Simulation summary

the gas-phase abstraction Ru(cod)(CO)3 + O → Ru(cyclo[CH2CH2CHCHCH2CHCHCH])(CO)3 + OH, cod: 1,5-cyclooctadiene; ωB97X-D3(BJ); q_Hirshfeld(Ru) in product 1: 0.29 e; length of the newly formed O–H bond in the second product: 0.98 Å; Mayer bond order (MBO) of the newly formed O–H bond in the second product: 0.99; q(O) (Hirshfeld, second product): -0.17 e